Calculated properties

Crystal & Symmetry & System & Method & Electron effective mass m* [m0] \\
\hline
tetragonal Mg3ZnS4 & I-42m, tetragonal & - & r2SCAN, without spin-orbit coupling, over all directions & 0.27 \\
tetragonal Ga2GeS & I-42d, tetragonal & carriers: electrons & HSE06 with spin-orbit coupling where it matters, over all directions & 0.10 \\
tetragonal tristrontium aluminate & I4/mmm, tetragonal & - & r2SCAN, without spin-orbit coupling, over all directions & 0.68 \\
β-beryllium monoxide & - & - & r2SCAN+rVV10 & 0.59 \\
orthorhombic BiAlSe3 & Ama2, orthorhombic & - & r2SCAN, over all directions & 0.36 \\
orthorhombic erbium orthochromite & - & - & r2SCAN+U+rVV10, without spin-orbit coupling, over all directions & 1.36 \\
tetragonal CuIn2PS2 & I-4m2, tetragonal & - & r²SCAN & 0.09 \\
orthorhombic SrZr2O5 & Pnma, orthorhombic & - & HSE06 with spin-orbit coupling where it matters, over all directions & 1.01 \\
double perovskite Ba2ScTaO6 & Fm-3m & - & r2SCAN+rVV10, without spin-orbit coupling, over all directions & 0.65 \\
rhombohedral magnesium carbodiimide & R-3m, rhombohedral & - & r2SCAN+rVV10, without spin-orbit coupling, over all directions & 0.95 \\
tetragonal Ca2HgZnS4 & I-42m, tetragonal & - & r2SCAN, without spin-orbit coupling, over all directions & 0.27 \\
orthorhombic strontium metaplumbate & Pnma, orthorhombic & - & HSE06 with spin-orbit coupling where it matters, over all directions & 0.45 \\